Simulation summary

Formula; Symmetry; Case; Method; Remark; Result
Nb2WCN2; P3m1; P substituting for C, 1 in 4; DFT (LDA); -; density of states N(E) averaged over approximately EF ± 0.4 eV 0.164 states/eV per atom
Ti2CN; #166; -; optB88-vdW; -; density of states N(E) averaged over approximately EF ± 0.4 eV 0.340 states/eV per atom
MnPtGa; P63/mmc; -; DFT (LDA); -; "density of states N(E) averaged over approximately EF ± 0.4 eV 0.596 states/eV per atom; spin polarization near EF -23.25 %; largest on-site spin moment 3.005 Bohr magnetons"
TiHfSe2Te2; #156; point defect P_Te (next to 3 Ti), on 1 of 8 sublattice sites; r2SCAN+rVV10; -; density of states N(E) averaged over approximately EF ± 0.4 eV 0.250 states/eV per atom
NbPBr; #187; biaxially strained by -0.75% in the (0001) plane; DFT (LDA); -; density of states N(E) averaged over approximately EF ± 0.4 eV 0.558 states/eV per atom
MoAl2; Cmmm; Cd substituting for Al (site 2 of 3), 1 in 36; DFT (r2SCAN); -; density of states N(E) averaged over approximately EF ± 0.4 eV 0.594 states/eV per atom
LuLaB12; #225; -; DFT-PBEsol; -; density of states N(E) averaged over approximately EF ± 0.4 eV 0.132 states/eV per atom
Ni2PdCo2; #107; point defect Pt_Ni (next to 4 Co, 4 Ni and 4 Pd), on 1 of 10 sublattice sites; DFT (LDA); -; "density of states N(E) averaged over approximately EF ± 0.4 eV 1.198 states/eV per atom; spin polarization near EF -60.96 %; total spin moment ms of the cell 24.45 Bohr magnetons; largest on-site spin moment 1.736 Bohr magnetons"
SnCu3; #194; point defect In_Sn, on 1 of 6 sublattice sites; DFT (r2SCAN); -; density of states N(E) averaged over approximately EF ± 0.4 eV 0.260 states/eV per atom
Si3CGe2; #119; -; vdW-DF-cx; doubtful; density of states N(E) averaged over approximately EF ± 0.4 eV 0.117 states/eV per atom
Cu2STe; #99; point defect Sb_S, 25% Sb doping; PBEsol+D3(BJ); -; density of states N(E) averaged over approximately EF ± 0.4 eV 0.476 states/eV per atom
SiSn; Pmma; Sb substituting for Sn, 1 in 16; DFT (r2SCAN); -; density of states N(E) averaged over approximately EF ± 0.4 eV 0.143 states/eV per atom